Computed values

Crystal; Functional; Remark; Result
V_O in low-density a-InGaZnO4 (5.24 g/cm³); HSE; "a learned potential made the glass; not checked against measurements; the RPA puts such levels lower in energy"; standard deviation over samples of the +2/0 transition level, between each charge's most stable site 0.16 eV
H at an interstitial site in amorphous In-Ga-Zn oxide (In:Ga:Zn = 5:1:6 at. ratio); r²SCAN; "a learned potential made the glass; not checked against measurements; the RPA puts such levels lower in energy; some of its traps are shallow in r2SCAN, and may ionise in a larger cell"; standard deviation over samples of the +1/-1 transition level, between each charge's most stable site 0.11 eV